{"compound": "a-In-Ga-O (cation ratio In:Ga = 1:1)", "system": "O atom (neighbours Ga at 1.82 Å (which has 5 O), In at 2.04 Å (6 O), In at 2.13 Å (6 O)), sample from quench run 2, no defects, structurally rearranged to lower energy, line broadening of 1 eV, absolute energy scale set by the measured peak of ZnO", "method": "LAK with a full core hole on r2SCAN geometries", "remark": "not checked against measurements; a learned potential made the glass", "absolute height of the 1st of 3 peaks in the oxygen K-edge absorption spectrum [Mb]": 0.92, "O K-edge absorption cross section at the 2nd of 3 peaks [Mb]": 1.01, "peak absorption cross section σ_peak at the oxygen K edge (3rd peak out of 3) [Mb]": 0.41}
{"compound": "amorphous InGaZnO4 (cooled at 3 K/ps)", "system": "O atom (neighbours Ga at 1.82 Å (which has 4 O), Zn at 1.93 Å (5 O), In at 2.26 Å (6 O)), defect-free, quenched sample 2, rearranged to a lower form, 1 eV broadening, energy scale calibrated to ZnO's measured peak", "method": "r2SCAN with half a core hole", "remark": "not checked against measurements; a learned potential made the glass", "absolute height of the 1st of 3 peaks in the oxygen K-edge absorption spectrum [Mb]": 1.12, "O K-edge absorption cross section at the 2nd of 3 peaks [Mb]": 0.86, "peak absorption cross section σ_peak at the oxygen K edge (3rd peak out of 3) [Mb]": 0.44}
{"compound": "In-Ga-Zn oxide (amorphous, 1:3:6 metal atomic ratio)", "system": "O atom (neighbours Zn at 1.88 Å (which has 4 O), Zn at 1.99 Å (4 O), Zn at 2.03 Å (4 O), Zn at 2.09 Å (4 O); 3.8 Å from the defect) at an O vacancy (charge 0; the missing O was bonded to 2 Ga and 2 Zn; nearest metals Ga at 1.4 Å, Ga at 1.6 Å, Zn at 2.1 Å, Zn at 2.5 Å and Zn at 3.3 Å), 1 eV smearing, energy calibration from the experimental ZnO peak position", "method": "LAK with a full core hole on r2SCAN geometries", "remark": "not checked against measurements; a learned potential made the glass", "absolute height of the 1st of 2 peaks in the oxygen K-edge absorption spectrum [Mb]": 0.93, "O K-edge absorption cross section at the 2nd of 2 peaks [Mb]": 0.46}
{"compound": "In-Ga-Zn oxide (amorphous, 4:2:3 metal atomic ratio)", "system": "O atom (neighbours Ga at 1.85 Å (which has 4 O), Ga at 1.85 Å (4 O), In at 2.21 Å (6 O)), defect-free, melt-quenched sample 2, broadened by 1 eV, energy scale aligned to the experimental peak of ZnO", "method": "r2SCAN with half a core hole", "remark": "not checked against measurements; a learned potential made the glass", "absolute height of the 1st of 3 peaks in the oxygen K-edge absorption spectrum [Mb]": 1.01, "O K-edge absorption cross section at the 2nd of 3 peaks [Mb]": 1.28, "peak absorption cross section σ_peak at the oxygen K edge (3rd peak out of 3) [Mb]": 0.42}
{"compound": "a-In-Ga-O (cation ratio In:Ga = 3:1)", "system": "O atom (of a hydroxyl; neighbours In at 2.20 Å (which has 6 O), In at 2.27 Å (6 O), In at 2.37 Å (5 O); H at 0.977 Å; 0.98 Å from the defect) at interstitial H (charge +1; as a hydroxyl; nearest metals In at 2.5 Å, In at 2.7 Å, In at 2.7 Å, In at 2.9 Å and In at 3.2 Å), 1 eV smearing, energy calibration from the experimental ZnO peak position", "method": "LAK with a full core hole on r2SCAN geometries", "remark": "not checked against measurements; a learned potential made the glass", "absolute height of the 1st of 3 peaks in the oxygen K-edge absorption spectrum [Mb]": 1.63, "O K-edge absorption cross section at the 2nd of 3 peaks [Mb]": 0.75, "peak absorption cross section σ_peak at the oxygen K edge (3rd peak out of 3) [Mb]": 0.40}
{"compound": "a-In-Zn-O (cation ratio In:Zn = 1:3)", "system": "O atom (neighbours Zn at 1.93 Å (which has 4 O), Zn at 1.98 Å (4 O), Zn at 2.05 Å (5 O), In at 2.09 Å (6 O)), defect-free, melt-quenched sample 1, broadened by 1 eV, energy scale aligned to the experimental peak of ZnO", "method": "r2SCAN with half a core hole", "remark": "not checked against measurements; a learned potential made the glass", "absolute height of the 1st of 3 peaks in the oxygen K-edge absorption spectrum [Mb]": 0.83, "O K-edge absorption cross section at the 2nd of 3 peaks [Mb]": 1.02, "peak absorption cross section σ_peak at the oxygen K edge (3rd peak out of 3) [Mb]": 1.03}
{"compound": "In-Ga-Zn oxide (amorphous, 1:3:2 metal atomic ratio)", "system": "O atom (of a hydroxyl; neighbours Ga at 1.97 Å (which has 4 O), Zn at 2.00 Å (4 O), Zn at 2.08 Å (4 O); H at 1.013 Å; 1.01 Å from the defect) at interstitial H (charge +1; as a hydroxyl; nearest metals Ga at 2.5 Å, Zn at 2.6 Å, Zn at 2.6 Å, Zn at 2.7 Å and Zn at 2.7 Å), 1 eV smearing, energy calibration from the experimental ZnO peak position", "method": "r2SCAN with half a core hole", "remark": "not checked against measurements; a learned potential made the glass", "absolute height of the 1st of 3 peaks in the oxygen K-edge absorption spectrum [Mb]": 1.05, "O K-edge absorption cross section at the 2nd of 3 peaks [Mb]": 1.29, "peak absorption cross section σ_peak at the oxygen K edge (3rd peak out of 3) [Mb]": 0.69}
{"compound": "In-Ga-Zn oxide (amorphous, 1:2:1 metal atomic ratio)", "system": "O atom (neighbours Ga at 1.85 Å (which has 4 O), Ga at 1.89 Å (4 O), Ga at 1.91 Å (5 O)), defect-free, melt-quenched sample 1, broadened by 1 eV, energy scale aligned to the experimental peak of ZnO", "method": "LAK with a full core hole on r2SCAN geometries", "remark": "not checked against measurements; a learned potential made the glass", "absolute height of the 1st of 2 peaks in the oxygen K-edge absorption spectrum [Mb]": 1.04, "O K-edge absorption cross section at the 2nd of 2 peaks [Mb]": 1.19}